{"formula": "Cu", "sg": "Fm-3m", "case": "C-O pair (interstitial C and interstitial O), 108-site supercell, 4.34 Å apart, sharing no host neighbours, C beside 6 Cu, O beside 6 Cu", "xc": "r2SCAN", "remark": "not checked against measurements; may not be converged with the k-mesh", "binding energy of the complex (positive if association is favoured) [eV]": 0.008}